Simulation summary

| Formula | Symmetry | System | Theory | Remark | Result |
|---|---|---|---|---|---|
| (10-10) surface of β-Si3N4 bearing 4.5 NH2 and 4.5 NH per nm², after 3.0 NH2 per nm² were replaced by F | - | reaction NH2(surface) + HF(g) → F(surface) + NH3(g), A = 1.32 nm² per surface cell | rev-vdW-DF2//r²SCAN+rVV10 | not checked against measurements | mean reaction energy between zero coverage and this coverage -1.00 eV; mean energy change of the reaction on going from 1.5 nm⁻² to this coverage -0.95 eV |
| amorphous In-Ga-Zn oxide (In:Ga:Zn = 2:3:1) | - | Ga atom (bonded to 5 O; 2.34 Å from the defect) at interstitial H (charge -1; as a hydroxyl; nearest metals Ga at 2.3 Å, Ga at 2.3 Å, Ga at 2.7 Å, In at 2.8 Å and In at 2.9 Å) | r2SCAN | not checked against measurements; a learned potential made the glass; metals trap two of the electrons, and in HSE06 such forms are almost never as stable as charge +1; without the cell's charged background, about 0.2 eV higher per unit of positive charge; with the core hole its sign may differ | initial-state Ga 1s core-level binding energy shift relative to the Ga average in the defect-free film 0.29 eV; initial-state contribution to the Ga 1s binding energy shift, referenced to the same atom with no defect present 0.03 eV |
| N2H4* → 2 NH2* on I-precovered Mo(321) (6.3 I/nm²) | - | lateral cell area: 1.11 nm² | optB88-vdW//rev-vdW-DF2 | the same calculation in rev-vdW-DF2 missed its lab check on clean surfaces' barriers; the barrier may be too high, as the path starts above the reactants' lowest state; any barrier to entering the layer is left out | transition-state energy relative to the gas-phase reactant -0.64 eV |
| reaction in water in which H2O2, acting with HF, oxidizes the Ge–Si bond of GeH(SiH3)2-SiH3 (a molecular model of SiGe) | - | multi-step oxidation pathway, 3 extra explicit waters, 1 mol L⁻¹ pre-associated etchant | B3LYP-D4/C-PCM | this method missed its lab check; ωB97M-V's barriers for Ge and SiGe are far above those from measured etch rates | Gibbs energy change at 25 °C on going from the structure at the foot of the ωB97M-V barrier to the one at its top 121.9 kJ/mol |
| cubic ordered Ga0.25Al0.75P | P-43m | Li at an interstitial site, atomically ordered alloy | DD-RSH-CAM + a hydrogenic model with r²SCAN's band mass | a lower state may be missing; this method missed its lab check | (+1/0) donor level above the valence band 2.31 eV; (+1/0) donor level below the conduction band 0.15 eV |
| one Ag adatom at the triangular-microfaceted B step of the Ir(111) surface | - | - | transition-state theory on r²SCAN+rVV10 | this method missed its lab check on barriers; the program warned about an electronic state | k_terrace per path for hopping (T = 25 °C) 1.8e+10 s⁻¹; k_terrace per path for hopping (T = 100 °C) 4.2e+10 s⁻¹ |
| gas-phase dissociative ionization e⁻ + Ta(NMe2)3 → Ta(NMe2)2 + NMe2⁺ (rearranged) + 2 e⁻ | - | - | B2GP-PLYP-D3(BJ)//ωB97X-D3(BJ) | not checked against measurements | thermodynamic energy threshold E_thr at 0 K 9.59 eV |
| Ru(0001)-p(2×2)-O (θ = 1/4, hcp sites) | - | surface O atom (bonded to Ru, and to Si of the adsorbate; 0.8 Å above the adsorbate-free surface's top heavy atom) beside reacted SiH2(NHtBu)2 (split into C8H20N2Si (on O and Ru) and 2 × H (on Ru)), areal coverage of 0.57 per square nanometer | PBEsol ΔSCF on r²SCAN+rVV10 geometries | its lab check passed, but had no case like this; other products may be lower | binding energy of the O 1s photoemission line (zero at the Fermi level, calibrated using one measured line) 529.46 eV |